beta-silicon nitride, Vac$_\text{Si}$, charge -3, spin 1/2, about Cs symmetry, nucleus: Si with 4 N at 1.65 to 1.78 Å, part of the defect, 1.65 Å from the atom with the most spin
functional: HSE
remark: the isotropic part lacks core polarization
isotropic HFCC of ²⁹Si: 30.2 MHz
silicon-29 dipolar hyperfine coupling constant (A∥ − A$_{iso}$)/2: -2.01 MHz

4H-silicon carbide, (Mg$_\text{Si}$ + Vac$_\text{C}$) complex, 4H polytype, charge -1, spin 1/2, on the hexagonal site of C and the quasi-cubic site of Si, about Cs symmetry, nucleus: Si with 4 C at 1.88 to 1.89 Å, 3.01 Å from the atom with the most spin
functional: r2SCAN on HSE06 geometries
remark: the isotropic part lacks core polarization
isotropic HFCC of ²⁹Si: -30.9 MHz
silicon-29 dipolar hyperfine coupling constant (A∥ − A$_{iso}$)/2: -2.78 MHz

alpha-quartz SiO2 (space group P3221), vacancy of O, charge -1, spin 1/2, about C1 symmetry, nucleus: Si with 3 O at 1.66 to 1.70 Å and 1 Si at 2.43 Å, 2.43 Å from the atom with the most spin
functional: HSE
remark: a lower, rearranged state exists; the isotropic part lacks core polarization
isotropic HFCC of ²⁹Si: -603 MHz
silicon-29 dipolar hyperfine coupling constant (A∥ − A$_{iso}$)/2: -26.4 MHz

silicon-I, (C$_\text{Si}$ + C$_\text{i}$) complex, charge -1, spin 1/2, about C2v symmetry, nucleus: Si with 1 C at 1.89 Å and 3 Si at 2.35 to 2.42 Å, 1.89 Å from the atom with the most spin, mean of 2 alike
functional: HSE
remark: the isotropic part lacks core polarization
isotropic HFCC of ²⁹Si: 34.7 MHz
silicon-29 dipolar hyperfine coupling constant (A∥ − A$_{iso}$)/2: -0.79 MHz

monoclinic hafnium oxide (space group P2$_1$/c), (Si$_\text{Hf}$ + O$_\text{i}$) complex, charge +1, spin 1/2, about C1 symmetry, nucleus: Si with 6 O at 1.72 to 1.88 Å, part of the defect, 1.83 Å from the atom with the most spin
functional: r2SCAN on HSE06 geometries
remark: the isotropic part lacks core polarization
isotropic HFCC of ²⁹Si: 19.2 MHz
silicon-29 dipolar hyperfine coupling constant (A∥ − A$_{iso}$)/2: -0.28 MHz

zinc-blende SiGe (space group F$\bar{4}$3m), Vac$_\text{Si}$, an ordered alloy, charge -2, spin 1, about C3v symmetry, nucleus: Si with 4 Ge at 2.40 Å, 6.2 Å from the atom with the most spin, mean of 3 alike
functional: DD-PBE0 on HSE06 geometries
remark: the ground state is unsure; the isotropic part lacks core polarization
isotropic HFCC of ²⁹Si: -4.24 MHz
silicon-29 dipolar hyperfine coupling constant (A∥ − A$_{iso}$)/2: -0.68 MHz

disilicon dinitride oxide (space group Cmc2$_1$), (O$_\text{N}$ + Vac$_\text{Si}$) complex, charge -2, spin 1/2, about C1 symmetry, nucleus: Si with 1 O at 1.63 Å and 3 N at 1.66 to 1.73 Å, 1.66 Å from the atom with the most spin
functional: HSE
remark: the isotropic part lacks core polarization
isotropic HFCC of ²⁹Si: 25.7 MHz
silicon-29 dipolar hyperfine coupling constant (A∥ − A$_{iso}$)/2: -1.82 MHz